- Rh(cyclo[CH2CH2CHCHCH2CHCHCH])(EtCp) adsorbed on Rh(111): rev-vdW-DF2 shortest bond from adsorbate Rh to surface Rh 2.51 Å, shortest bond from adsorbate C to surface Rh 2.08 Å, longest C-C bond length within the adsorbate 1.54 Å, longest Rh-C bond length within the adsorbate 2.54 Å, Rh-H bond length within the adsorbate 1.94 Å, C-H bond length within the adsorbate 1.15 Å